DFT results

| crystal | system | method | remark | result |
|---|---|---|---|---|
| HfO2-on-silicon system with (001) substrate orientation | O atom (bonded to 3 Hf at 1.98 to 2.27 Å; 3.7 Å from the defect's centre; 2.1 Å into the amorphous HfO2 from the interface) at an O vacancy (charge +2; 2.7 Å into the amorphous HfO2 from the interface) in a stack | PBEsol ΔSCF on HSE06 geometries | atoms' shifts narrowly missed their lab check; one small model of the interface; includes a wider rearrangement of the stack; atoms move off their sites | O 1s core-level shift relative to the same atom in the defect-free structure 0.52 eV; initial-state contribution to the O 1s core-level shift relative to the same atom without the defect 0.65 eV; final-state term of ΔEB(O 1s) relative to the same atom in the defect-free model -0.13 eV |
| near-interface Zn_Hf in an a-HfO2/a-InGa3Zn2O8 stack | 2.5 Å into the amorphous HfO2 from interface 2, at a site bonded to 6 O | r2SCAN | one site in one model; a metastable level in HSE06; the glass itself may hold the carrier; includes a wider rearrangement of the stack; involves a charge at which the stack's own anions bond to each other; the same calculation in HSE06 missed its lab check | (+2/+1) charge transition level above the a-InGa3Zn2O8 VBM 0.67 eV |
| Si3Ge:Ga (P-4m2, [Ga] = 1.9×10²⁰ cm⁻³, 1.56% of Ge sites) | ordered alloy, periodic array of neutral dopants, at the undoped r2SCAN lattice | r2SCAN | not checked against measurements | Δ(E_VBM − EF) on switching on spin-orbit coupling for the pristine host in the rigid-band approximation (RBA) at the same p-type carrier density 0.035 eV |
| an O vacancy with added S near the interface of amorphous SiO2 on amorphous InGaZnO4 | 3.3 Å into the amorphous InGaZnO4 from interface 1 | HSE06 | one site in one model; its depth differs with its charge; this method missed its lab check | A_iso(33S) of the atom with the highest spin population, q = +3 24.4 MHz |
| polar o-phase of ZrO2 (Pca2₁) | (101) film at -1% biaxial strain, uniform polarization reversal through the tetragonal structure | r2SCAN+rVV10 | - | mean anion displacement between the two polarization states, relative to the cations 0.594 angstrom; effective anion charge averaged over the switching path -1.98 e |
| the aqueous equilibrium [Fe(H2O)6]³⁺ + C4H2O4²⁻ ⇌ [Fe(C4H2O4)(H2O)4]⁺ + 2 H2O | ligand, in any protonation state: maleate | PBE0-D3(BJ)/SMD//B3LYP-D4 with 12 explicit outer waters | the same calculation in ωB97M-V/SMD missed its lab check; the method's mean absolute error on like measurements is 3.3 log units | base-10 logarithm of the binding constant K at 25 °C 9.8 |
| Li at an Ta site in a-Ni50Ta50 | mean over sites | PBEsol on r2SCAN geometries | not checked against measurements; a learned potential made the glass; only 2 sites gave a value | substitutional defect formation energy (bulk Li and bulk Ta reservoirs) 0.63 eV |
| gas-phase abstraction Ir(acac)(CO)2 + F → Ir(CH3C(O)CHC(CH2)O)(CO)2 + HF | acac: acetylacetonate | collision theory for hard spheres 5 Å across | not checked against measurements; no saddle was found, and the real rate may be far lower | upper limit to log₁₀ k at 100 °C (high-pressure limit, k in cm³ molecule⁻¹ s⁻¹) -9.3; upper limit to log₁₀ k at 200 °C (high-pressure limit, k in cm³ molecule⁻¹ s⁻¹) -9.2; upper limit to log₁₀ k at 300 °C (high-pressure limit, k in cm³ molecule⁻¹ s⁻¹) -9.2; upper limit to log₁₀ k at 400 °C (high-pressure limit, k in cm³ molecule⁻¹ s⁻¹) -9.2 |
| a regular Al-O bond near the interface of Al2SiO5 on GaN(0001) | 1.4 Å into the amorphous Al2SiO5 from interface 1, the Ga face, (0001), of GaN against Al2SiO5, total charge 0, reaction: among the atoms of Al-O + HF, a step that breaks O-H, O-Al, O-Al, Al-F, Al-O and Al-F and forms O-H, Al-O, Al-F and Al-O | r2SCAN | one path at one site in one model; an end point may not be fully relaxed; the path dips below its end; not checked against measurements | reaction energy, ΔE 0.36 eV |
| cubic yttrium sesquioxide | V_Y-H_i associate, charge -1, spin 1/2, on the Y site with 6 O at a mean 2.28 Å, about C1 symmetry, nucleus: Y with 6 O at 2.12 to 2.39 Å, 2.39 Å from the atom with the most spin | HSE06 | this charge is never the stable one; the isotropic part lacks core polarization | smallest-magnitude principal component of A(⁸⁹Y) 4.77 MHz; intermediate-magnitude principal value of the ⁸⁹Y hyperfine tensor 4.96 MHz; yttrium-89 principal hyperfine coupling of greatest magnitude 5.63 MHz |
| alpha-cristobalite SiO2 (101) surface carrying 4.9 × 10¹⁴ single silanols/cm² | band of the O-H stretch of weakly hydrogen-bonded OH bonded to Si (one mode per cell) at the reacting site after the step Zn-O-H* + Hf(NMe2)4 → Zn-O-Hf(NMe2)3* + HNMe2 (earlier: ZnMe2 binds at O-H and loses Me as CH4, then H2O replaces the grafted group's Me with OH, releasing CH4), 1.6 nm² cell | PBEsol | the product may have lower forms | average interatomic distance in the bonds that stretch 0.991 angstrom |
| subsurface interstitial F under the stepped Mo(321) surface | the most weakly bound atom of an adsorbed layer of 10.8 F atoms/nm² (6 per cell), with the others left on the surface, most stable site 2.15 to 4.3 Å deep | rev-vdW-DF2 | - | vibrational wavenumber of F in the frozen host (lowest of its three modes) 344 1/cm; ν_mid(F) (middle of 3 modes, fixed host) 516 1/cm; F local vibrational mode (LVM) frequency, highest of three, host frozen 563 1/cm |